DFT results

## WCl₅(g) + 5 HI(g) → W(s) + 5/2 I2(g) + 5 HCl(g)
optB88-vdW//rev-vdW-DF2 results
remark: this method missed its lab check, putting depositions too far uphill
electronic reaction energy: 0.96 eV
reaction free energy with each gas at 1 bar (200 °C): 0.26 eV
reaction free energy with each gas at 1 bar (300 °C): 0.10 eV
reaction free energy with each gas at 1 bar (400 °C): -0.06 eV

## the reaction 1/2 [Cu(Me-amd)]2(g) + 1/2 B2H6(g) → Cu(s) + BH2N(C(CH3)(NCH3))(CH3)(g) + 1/2 H2(g), Me-amd: N,N'-dimethylacetamidinate
r2SCAN+rVV10//rev-vdW-DF2 results
remark: this method missed its lab check, putting depositions too far uphill
electronic reaction energy: -1.17 eV
reaction free energy with each gas at 1 bar (200 °C): -1.61 eV
reaction free energy with each gas at 1 bar (300 °C): -1.69 eV
reaction free energy with each gas at 1 bar (400 °C): -1.77 eV